First-principles data

compound  symmetry  system  method  remark  result
ordered ZnGe0.5Si0.5P2  No. 82  missing zinc atom, site 2c at 0 0.5 0.25  r2SCAN with HSE06 band edges  further charges may be stable  emission width at 300 K (electron capture at charge +2) 0.26 eV
ordered Ga0.5Al0.5N  No. 156  carbon atom occupying a nitrogen lattice site, site 1b at 1/3 2/3 0.87  r2SCAN with HSE06 band edges  -  emission width at 300 K (electron capture at charge 0) 0.47 eV
BaLaAgSe2S  Cmcm  N on Se's site  r2SCAN+rVV10 with HSE06 band edges  further charges may be stable  emission width at 300 K (electron capture at charge 0) 0.37 eV
Sr3GeO5  No. 130  lithium atom occupying a strontium lattice site, site 8f at 0.06 0.94 0.25  r2SCAN with HSE06 band edges  further charges may be stable  emission width at 300 K (electron capture at charge 0) 0.61 eV
Zn2GaO2N  No. 36  missing nitrogen atom  r2SCAN with HSE06 band edges  further charges may be stable  emission width at 300 K (electron capture at charge +3) 0.54 eV
AgInTe2  I-42d  Ni on In's site  r2SCAN+rVV10 with HSE06 band edges  -  emission width at 300 K (electron capture at charge 0) 0.20 eV
rutile TiO2  P42/mnm  interstitial Al  HSE06 hybrid DFT  -  emission width at 300 K (hole capture at charge +2) 0.67 eV
diamond (carbon)  -  substitutional bromine atom  DD-RSH-CAM  -  emission width at 300 K (hole capture at charge 0) 0.54 eV
NaCa2IO6  P21/c  Na on Ca's site  r2SCAN with HSE06 band edges  further charges may be stable  emission width at 300 K (electron capture at charge 0) 0.71 eV
BaNbSbO6  No. 163  oxygen interstitial  r2SCAN with HSE06 band edges  -  emission width at 300 K (hole capture at charge -2) 0.70 eV
Cu2SiSeS2  No. 44  phosphorus atom occupying a silicon lattice site  r2SCAN with HSE06 band edges  -  emission width at 300 K (electron capture at charge +1) 0.31 eV
rhombohedral yttrium oxyfluoride  No. 166  molybdenum interstitial defect  DD-RSH-CAM  further charges may be stable  emission width at 300 K (electron capture at charge +3) 0.66 eV
Y3CuGeSe7  P63  Ge vacancy  r2SCAN with HSE06 band edges  further charges may be stable  emission width at 300 K (electron capture at charge +1) 0.36 eV
ZrSi2O6  No. 15  silicon antisite on the zirconium site  r2SCAN with HSE06 band edges  further charges may be stable  emission width at 300 K (electron capture at charge +1) 0.90 eV
AlTaO4  Pbcn  Tm on Ta's site  r2SCAN with HSE06 band edges  further charges may be stable  emission width at 300 K (electron capture at charge -1) 0.71 eV
Cd2OSe  I-42d  interstitial Se  r2SCAN with HSE06 band edges  further charges may be stable  emission width at 300 K (hole capture at charge 0) 0.32 eV